DFT results

crystal	symmetry	case	theory	remark	result	measured
tetragonal Mn₁₈O₂₀V	P-42m	-	HSE06	-	Heyd–Scuseria–Ernzerhof (HSE06) energy gap Eg 1.25 eV	-
cubic Br₃KMg	Pm-3m	-	r2SCAN+rVV10	-	net magnetic moment μ 0.00 μB per atom	-
orthorhombic BrCs	Cmcm	-	PBE	-	calculated band gap 4.19 eV	BrCs (Pm-3m): band gap = 7.3 eV
tetragonal FeNiO₄Rb₂	I-4	-	PBE	-	calculated lowest direct bandgap 0.46 eV	-
triclinic Co₄O₈Rb	P-1	-	r²SCAN	the magnetic order is undecided	net magnetic moment μ 0.01 μB per atom	-
rhombohedral Ba₃Er₄O₉	R32	-	PET-OMat corrected by r2SCAN, by classical dynamics	-	mean αL (300–1200 K) from MD with a DFT-corrected interatomic potential 11.1 ppm/K	-
orthorhombic AgMnZn	Pnma	-	r²SCAN	-	largest atomic magnetic moment 4.11 μ_B; net magnetization 1.05 T; magnitude of the spin polarization at the Fermi level 15 %; energy change from FM to the most stable non-FM ordering 33 meV per magnetic atom	-
ZrNiAl-type AlPdY	-	-	PBE	-	density 6.11 g/cm^3; formation energy ΔEcp relative to the most competing phases 11 meV/atom; energy of cohesion 4.65 eV atom⁻¹; N(EF) 0.73 per eV per atom	-
rhombohedral BaIPSr	R-3m	gap: G0W0, wavelength: 450, thickness: 500	an independent-particle absorption spectrum (r2SCAN, shifted to G0W0's gap)	-	calculated absorption onset relative to the band gap 0.01 eV; RI at 450 nm 2.58; birefringence at 450 nm 0.057	-
monoclinic Al₂O₁₃V₄	C2	-	PBE	-	net magnetic moment μ 0.00 μB per atom	-
tetragonal Co₃O₈Rb₄	P-4	-	r2SCAN+U	the magnetic order is undecided	largest atomic magnetic moment 2.70 μ_B; net magnetization 0.00 T; magnitude of the spin polarization at the Fermi level 0.0 %; energy change from FM to the most stable non-FM ordering -136 meV per magnetic atom	-
orthorhombic BrF₅IrK₂	Cmcm	-	r²SCAN	the magnetic order is undecided	largest atomic magnetic moment 0.30 μ_B; net magnetization 0.00 T; magnitude of the spin polarization at the Fermi level 0.0 %; energy change from FM to the most stable non-FM ordering -1 meV per magnetic atom	-